Simulation summary

Ca5Pd2In in I4/mcm / DFT (r2SCAN) / mean Ca Bader volume 16.9 Å³ / mean Pd Bader volume 38.1 Å³ / mean In Bader volume 65.1 Å³
Nb2Cr4Si5 in Ibam / DFT (r2SCAN) / mean Nb Bader volume 13.7 Å³ / mean Cr Bader volume 10.6 Å³ / mean Si Bader volume 14.9 Å³
Mg7Ni2In2 in Immm / DFT (r2SCAN) / mean Mg Bader volume 7.9 Å³ / mean Ni Bader volume 38.9 Å³ / mean In Bader volume 39.1 Å³
CsTl2MnBr5 in I4/mcm / r2SCAN+U+rVV10 / mean Cs Bader volume 36.6 Å³ / mean Tl Bader volume 30.6 Å³ / mean Mn Bader volume 14.6 Å³ / mean Br Bader volume 37.5 Å³
NiSeO2 in C2 / r2SCAN+U+rVV10 / mean Ni Bader volume 13.1 Å³ / mean Se Bader volume 18.3 Å³ / mean O Bader volume 13.6 Å³
Ba$_{2}$ZnSn$_{7}$ in P$\bar{4}$m2, no. 115 / DFT (r2SCAN) / mean Ba Bader volume 30.5 Å³ / mean Zn Bader volume 24.6 Å³ / mean Sn Bader volume 32.6 Å³
YSc2Se in Cmcm / DFT (r2SCAN) / mean Y Bader volume 21.1 Å³ / mean Sc Bader volume 21.4 Å³ / mean Se Bader volume 28.8 Å³
HoPtSn in P$\bar{6}$2m, no. 189 / DFT (r2SCAN) / mean Ho Bader volume 15.9 Å³ / mean Pt Bader volume 26.2 Å³ / mean Sn Bader volume 21.8 Å³
RbLiF2 in C2/c / DFT (r2SCAN) / mean Rb Bader volume 25.0 Å³ / mean Li Bader volume 2.8 Å³ / mean F Bader volume 17.2 Å³
La$_{2}$Sc$_{3}$Rh$_{2}$ in C2/m, no. 12 / DFT (r2SCAN) / mean La Bader volume 28.5 Å³ / mean Sc Bader volume 16.4 Å³ / mean Rh Bader volume 32.4 Å³
Au$_{5}$Al$_{2}$Bi in Immm, no. 71 / DFT (r2SCAN) / mean Au Bader volume 24.3 Å³ / mean Al Bader volume 6.6 Å³ / mean Bi Bader volume 22.9 Å³
C$_{20}$H$_{24}$Cl$_{2}$N$_{8}$Ru in I4, no. 79 / r2SCAN+rVV10 / mean Ru Bader volume 12.6 Å³ / mean C Bader volume 9.8 Å³ / mean N Bader volume 14.5 Å³ / mean H Bader volume 6.3 Å³ / mean Cl Bader volume 29.6 Å³
Rb$_{2}$YIO$_{6}$ in R$\bar{3}$m, no. 166 / DFT (r2SCAN) / mean Rb Bader volume 23.9 Å³ / mean Y Bader volume 12.9 Å³ / mean I Bader volume 8.4 Å³ / mean O Bader volume 15.4 Å³
Y3Pt2AuIn3 in P-62m / DFT (r2SCAN) / mean Y Bader volume 15.4 Å³ / mean Pt Bader volume 29.2 Å³ / mean Au Bader volume 25.9 Å³ / mean In Bader volume 22.4 Å³
ZnBeSe2 in Pmn21 / DFT (r2SCAN) / mean Zn Bader volume 14.2 Å³ / mean Be Bader volume 2.4 Å³ / mean Se Bader volume 31.3 Å³
LaAl$_{2}$ in P6/mmm, no. 191 / DFT (r2SCAN) / mean La Bader volume 25.2 Å³ / mean Al Bader volume 26.0 Å³